* amorphous InGaZnO4 cooled from the melt at 3 K/ps, Ga atom (bonded to 4 O at 1.83 to 1.88 Å) (the lower in coupling of 2 such), melt-quench model no. 8, without defects: HSE06 on r²SCAN geometries (remark: such values missed their lab check; a learned potential made the glass) quadrupole coupling C_Q of ⁷¹Ga -16.3 MHz
* amorphous Ga2O3, Ga atom (bonded to 4 O at 1.84 to 1.89 Å), melt-quench model no. 4, without defects: LAK on r²SCAN geometries (remark: such values missed their lab check; a learned potential made the glass) quadrupole coupling C_Q of ⁷¹Ga -8.8 MHz
* amorphous In-Ga-Zn-O (In:Ga:Zn = 1:2:1), Ga atom (bonded to 4 O; 3.17 Å from the defect) at interstitial H (charge -1; as a hydroxyl; nearest metals Ga at 2.3 Å, Zn at 2.3 Å, In at 2.6 Å, Ga at 2.8 Å and Ga at 3.0 Å): LAK on r²SCAN geometries (remark: such values missed their lab check; a learned potential made the glass; it may ionize in a larger cell; metals trap two of the electrons, and in HSE06 such forms are almost never as stable as charge +1) quadrupole coupling C_Q of ⁷¹Ga 14.5 MHz